TiS3 (space group P21/m, monoclinic), (102) surface by r²SCAN+rVV10 → γ_surf 0.31 J/m^2
TaSeCl (space group P31m) by vdW-DF-cx → calculated direct gap E_g^dir 0.95 eV
Ga6CoK (space group P4/mmm, tetragonal), (101) surface by r²SCAN+rVV10 → workfunction 3.84 eV
LaAsS (space group Pnma, orthorhombic) by r²SCANh → calculated energy gap 0.87 eV
Zr2Ir (space group I4/mcm), (312) surface by DFT (r2SCAN) → workfunction 3.82 eV
Be2Pt3Lu (space group P6/mmm, hexagonal) by DFT (r2SCAN) → shear modulus G 104 GPa, E-modulus 263 GPa
NpB6O12 (space group R-3, rhombohedral) by r²SCAN+rVV10 (remark: the magnetic order is undecided) → magnetic moment per atom 0.05 μ_B/atom
RbAuSe (space group Cmcm) by r²SCAN+rVV10 → ρ 6.40 g/cm3, energy above the lowest-energy combination of other phases -43 meV per atom, cohesive energy (E_coh) 3.26 eV/atom
AlLiC (space group Pnma, orthorhombic) by r²SCAN+rVV10 → E_form -0.24 eV/atom
Ga15ZnCu15SrTe32 (space group P1, triclinic) by HSEsol → ρ 5.97 g/cm3, energy above the lowest-energy combination of other phases 27 meV per atom
YOsIr (space group Imma), (121) surface by DFT (r2SCAN) → workfunction 3.84 eV
Sc6MgC2O6 (space group Fmmm, orthorhombic) by DFT (r2SCAN) → E_form -2.78 eV/atom
half-Heusler SnAuY (space group F-43m, cubic) by hybrid DFT (HSE06) → calculated direct gap E_g^dir 1.46 eV, calculated band gap including spin-orbit coupling 0.00 eV
PdBa2H4 (space group Pnma, orthorhombic), (211) surface by r²SCAN+rVV10 → γ_surf 0.65 J/m^2
ZnCu16Gd7O32 (space group P1, triclinic) by r²SCAN+U → V/N 11.0 A^3/atom
Cd5Te4S (space group R3m), (11-26) surface by r²SCAN+rVV10 → γ_surf 0.50 J/m^2
Ni2MgSi2 (space group I4/mmm, tetragonal), (103) surface, no spin by DFT (r2SCAN) → γ_surf 1.26 J/m^2
SrBi2Se4 (space group Pnma), neutral Bi vacancy by r²SCAN+rVV10 → M_tot(with vacancy) − M_tot(pristine) 0.00 μB
Ga2Zn5Mg17Se24 (space group Pm, monoclinic) by HSEsol → V/N 25.1 A^3/atom
NaO3 (space group Pcca, orthorhombic) by r²SCAN+rVV10 → shear modulus G 11 GPa, E-modulus 29 GPa
InReFe2 (space group Cmcm, orthorhombic) by DFT (r2SCAN) → ρ 10.61 g/cm3, D(E_F) 0.55 per eV per atom
ThBi2O4Te (space group P4/mmm, tetragonal), (103) surface by r²SCAN+rVV10 → γ_surf 0.76 J/m^2
Zr2N2Te (space group C2/c, monoclinic) by r²SCAN+rVV10 → magnetic moment per atom 0.00 μ_B/atom
TiBiNaO4 (space group P2/c, monoclinic) by r²SCAN+rVV10 → V/N 13.1 A^3/atom
W4VMnSe12 (space group P-6, hexagonal) by r²SCAN+rVV10 → magnetic moment per atom 0.00 μ_B/atom
Re3B4 (space group Cmcm, orthorhombic), (100) surface by DFT (r2SCAN) → workfunction 4.84 eV
Ni8Co3Mo (space group R-3m, rhombohedral) by DFT (r2SCAN) → E_form 0.09 eV/atom
InRh2Ge2 (space group P-3m1, trigonal) by DFT-PBEsol → V/N 17.0 A^3/atom
GdCe2Rb5S8 (space group C2/m, monoclinic) by r²SCAN+rVV10 → ρ 3.96 g/cm3, energy above the lowest-energy combination of other phases 15 meV per atom, cohesive energy (E_coh) 4.49 eV/atom
ZrMgSm2O6 (space group P21/c, monoclinic), (11-2) surface, against: GaAs by DFT (r2SCAN) (remark: 4f levels left out) → ionization potential (semilocal DFT) 6.94 eV, semilocal electron affinity χ = E_vac − E_C 1.94 eV
SnCu2Te3 (space group Imm2, orthorhombic), (100) surface by r²SCAN+rVV10 → γ_surf 0.49 J/m^2
Ni2MgO4 (space group I41/amd, tetragonal) by r²SCAN+U → maximum local magnetic moment 0.98 μB, saturation magnetisation μ_0M_s 0.33 T, min(E_non-FM) − E_FM 4 meV per magnetic atom